Calculated properties

We ran HISS on an O vacancy near the interface of amorphous HfO2 on monolayer MoS2 (3.0 Å into the amorphous HfO2 from interface 2, at a site bonded to 4 Hf) (remark: one site in one model; one charge is only metastable; a nearby site is lower; a lower state of another sort isn't counted; a lower structure may be missing; the same calculation in HSE06 missed its lab check) and found that its defect level (+2/+1) above the valence band edge of monolayer MoS2 is 2.84 eV.

We ran HISS on an O dangling bond (backed by one Si) near the interface of amorphous SiO2 on monolayer MoS2 (2.4 Å into the amorphous SiO2 from interface 2) (remark: one site in one model; the same calculation in HSE06 missed its lab check) and found that its defect level (0/-1) above the valence band edge of monolayer MoS2 is 0.77 eV.